At the DFT (PBEsol) level, LiCdSeI (#160) shows a second-order elastic constant C$_{13}$ of 19.09 GPa, a second-order elastic constant C$_{33}$ of 40.56 GPa, a second-order elastic constant C$_{44}$ of 6.66 GPa, a Poisson's ratio (Hill) of 0.358, an aggregate compressional wave velocity V$_P$ of 3.065 km/s and an aggregate shear-wave velocity V$_S$ of 1.443 km/s.
According to hybrid DFT (HSE06), MgAg$_2$SiSe$_4$ (#82) has a second-order elastic constant C$_{13}$ of 43.62 GPa, a second-order elastic constant C$_{33}$ of 62.22 GPa, a second-order elastic constant C$_{44}$ of 20.77 GPa, a Poisson's ratio (Hill) of 0.357, an aggregate compressional wave velocity V$_P$ of 3.864 km/s and an aggregate shear-wave velocity V$_S$ of 1.821 km/s.
At the rVV10 level, VZr2Se6 (P-31m) shows a second-order elastic constant C$_{13}$ of 18.03 GPa, a second-order elastic constant C$_{33}$ of 46.78 GPa, a second-order elastic constant C$_{44}$ of 11.32 GPa, a highest Gamma-point phonon wavenumber of the calculated cell of 246.9 cm⁻¹, a largest single-site spin moment (m$_{max}$) of 1.304 Bohr magnetons and a Poisson's ratio (Hill) of 0.272.
At the DFT-LDA level, PdCd$_2$ (#164) shows a second-order elastic constant C$_{13}$ of 88.47 GPa, a second-order elastic constant C$_{33}$ of 189.8 GPa, a second-order elastic constant C$_{44}$ of 21.43 GPa, a Poisson's ratio (Hill) of 0.411, an aggregate compressional wave velocity V$_P$ of 3.567 km/s and an aggregate shear-wave velocity V$_S$ of 1.385 km/s.
At the DFT (PBEsol) level, ReAg8 (I4/mmm) shows a second-order elastic constant C$_{13}$ of 127.7 GPa, a second-order elastic constant C$_{33}$ of 139.4 GPa, a second-order elastic constant C$_{44}$ of 69.00 GPa, a largest single-site spin moment (m$_{max}$) of 1.328 Bohr magnetons, a Poisson's ratio (Hill) of 0.390 and an aggregate compressional wave velocity V$_P$ of 3.848 km/s.
According to DFT (PBEsol), ordered Ga$_{0.2}$Al$_{0.8}$P (#119) has a second-order elastic constant C$_{13}$ of 65.15 GPa, a second-order elastic constant C$_{33}$ of 128.7 GPa, a second-order elastic constant C$_{44}$ of 60.56 GPa, a Poisson's ratio (Hill) of 0.270, an estimated Vickers hardness (empirical correlation) of 7.098 GPa and an aggregate compressional wave velocity V$_P$ of 7.426 km/s.
At the DFT (PBEsol) level, Mg$_2$SiGeP$_4$ (#82) shows a second-order elastic constant C$_{13}$ of 61.09 GPa, a second-order elastic constant C$_{33}$ of 77.94 GPa, a second-order elastic constant C$_{44}$ of 46.88 GPa, a Poisson's ratio (Hill) of 0.311, an aggregate compressional wave velocity V$_P$ of 6.518 km/s and an aggregate shear-wave velocity V$_S$ of 3.411 km/s.
At the DFT (PBEsol) level, RbNaCdS$_2$ (#119) shows a second-order elastic constant C$_{13}$ of 10.82 GPa, a second-order elastic constant C$_{33}$ of 35.29 GPa, a second-order elastic constant C$_{44}$ of 3.23 GPa and a Poisson's ratio (Hill) of 0.322.
According to DFT (PBEsol), RbScTe$_2$ (#166) has a second-order elastic constant C$_{13}$ of 20.73 GPa, a second-order elastic constant C$_{33}$ of 59.58 GPa, a second-order elastic constant C$_{44}$ of 21.87 GPa, a Poisson's ratio (Hill) of 0.254, an aggregate compressional wave velocity V$_P$ of 3.461 km/s and an aggregate shear-wave velocity V$_S$ of 1.988 km/s.
At the r2SCAN+rVV10 level, ZnSbP (#156) shows a second-order elastic constant C$_{13}$ of 54.42 GPa, a second-order elastic constant C$_{33}$ of 110.4 GPa, a second-order elastic constant C$_{44}$ of 31.32 GPa and a Poisson's ratio (Hill) of 0.302.
According to rVV10, V2SSe2Te (P3m1) has a second-order elastic constant C$_{13}$ of 17.09 GPa, a second-order elastic constant C$_{33}$ of 47.55 GPa, a second-order elastic constant C$_{44}$ of 9.54 GPa, a largest single-site spin moment (m$_{max}$) of 1.016 Bohr magnetons and a Poisson's ratio (Hill) of 0.263.
At the DFT (PBEsol) level, YAuSi (#187) shows a second-order elastic constant C$_{13}$ of 86.15 GPa, a second-order elastic constant C$_{33}$ of 73.44 GPa, a second-order elastic constant C$_{44}$ of 63.69 GPa, a directionally averaged bare plasma frequency of 4.953 eV, an in-plane Drude plasma frequency of 3.842 eV and a c-axis unscreened plasma energy of 6.638 eV.
According to hybrid DFT (HSE06), ZrRh2Ga (I4/mmm) has a second-order elastic constant C$_{13}$ of 163.4 GPa, a second-order elastic constant C$_{33}$ of 284.4 GPa, a second-order elastic constant C$_{44}$ of 92.09 GPa, a Poisson's ratio (Hill) of 0.323, an aggregate compressional wave velocity V$_P$ of 5.582 km/s and an aggregate shear-wave velocity V$_S$ of 2.854 km/s.
At the r2SCAN+rVV10 level, Hf2PtS2Se4 (P3m1) shows a second-order elastic constant C$_{13}$ of 12.48 GPa, a second-order elastic constant C$_{33}$ of 34.82 GPa, a second-order elastic constant C$_{44}$ of 13.17 GPa and a Poisson's ratio (Hill) of 0.217.
At the DFT (PBEsol) level, TiAl$_2$Si (#139) shows a second-order elastic constant C$_{13}$ of 48.13 GPa, a second-order elastic constant C$_{33}$ of 241.3 GPa, a second-order elastic constant C$_{44}$ of 84.04 GPa, a directionally averaged bare plasma frequency of 3.701 eV, an in-plane Drude plasma frequency of 3.611 eV and a c-axis unscreened plasma energy of 3.877 eV.
According to DFT (PBEsol), RbZnP (#194) has a second-order elastic constant C$_{13}$ of 10.41 GPa, a second-order elastic constant C$_{33}$ of 56.46 GPa, a second-order elastic constant C$_{44}$ of 17.13 GPa, a Poisson's ratio (Hill) of 0.218, an aggregate compressional wave velocity V$_P$ of 4.400 km/s and an aggregate shear-wave velocity V$_S$ of 2.642 km/s.
According to DFT (PBEsol), NbRuMo (#156) has a second-order elastic constant C$_{13}$ of 158.6 GPa, a second-order elastic constant C$_{33}$ of 433.9 GPa, a second-order elastic constant C$_{44}$ of 95.22 GPa, a directionally averaged bare plasma frequency of 6.633 eV, an in-plane Drude plasma frequency of 6.386 eV and a c-axis unscreened plasma energy of 7.101 eV.
At the DFT (PBEsol) level, Pb$_4$MgTeSe$_4$ (#87) shows a second-order elastic constant C$_{13}$ of 12.80 GPa, a second-order elastic constant C$_{33}$ of 124.0 GPa, a second-order elastic constant C$_{44}$ of 14.53 GPa, a Poisson's ratio (Hill) of 0.276, an aggregate compressional wave velocity V$_P$ of 3.289 km/s and an aggregate shear-wave velocity V$_S$ of 1.829 km/s.
According to DFT (PBEsol), Ba$_2$CdTe$_2$F$_2$ (#115) has a second-order elastic constant C$_{13}$ of 33.84 GPa, a second-order elastic constant C$_{33}$ of 47.56 GPa, a second-order elastic constant C$_{44}$ of 25.64 GPa, a Poisson's ratio (Hill) of 0.292, an aggregate compressional wave velocity V$_P$ of 3.454 km/s and an aggregate shear-wave velocity V$_S$ of 1.872 km/s.
At the DFT (PBEsol) level, Fe$_3$Zn (#187) shows a second-order elastic constant C$_{13}$ of 120.3 GPa, a second-order elastic constant C$_{33}$ of 469.9 GPa, a second-order elastic constant C$_{44}$ of 113.3 GPa, a Poisson's ratio (Hill) of 0.261, an aggregate compressional wave velocity V$_P$ of 6.881 km/s and an aggregate shear-wave velocity V$_S$ of 3.914 km/s.
According to hybrid DFT (HSE06), BaPtZnIn (#160) has a second-order elastic constant C$_{13}$ of 30.91 GPa, a second-order elastic constant C$_{33}$ of 65.92 GPa, a second-order elastic constant C$_{44}$ of 10.39 GPa, a Poisson's ratio (Hill) of 0.353, an aggregate compressional wave velocity V$_P$ of 3.085 km/s and an aggregate shear-wave velocity V$_S$ of 1.470 km/s.
According to DFT (PBEsol), CoAl$_2$ (#139) has a second-order elastic constant C$_{13}$ of 117.6 GPa, a second-order elastic constant C$_{33}$ of 209.7 GPa, a second-order elastic constant C$_{44}$ of 148.0 GPa and a Poisson's ratio (Hill) of 0.295.
According to DFT (PBEsol), LaScAl$_2$ (#123) has a second-order elastic constant C$_{13}$ of 52.36 GPa, a second-order elastic constant C$_{33}$ of 106.1 GPa, a second-order elastic constant C$_{44}$ of 64.04 GPa, a directionally averaged bare plasma frequency of 3.691 eV, an in-plane Drude plasma frequency of 3.871 eV and a c-axis unscreened plasma energy of 3.303 eV.
According to DFT (PBEsol), HfZrInGa (#99) has a second-order elastic constant C$_{13}$ of 78.04 GPa, a second-order elastic constant C$_{33}$ of 180.4 GPa, a second-order elastic constant C$_{44}$ of 83.20 GPa, a directionally averaged bare plasma frequency of 4.730 eV, an in-plane Drude plasma frequency of 5.394 eV and a c-axis unscreened plasma energy of 2.986 eV.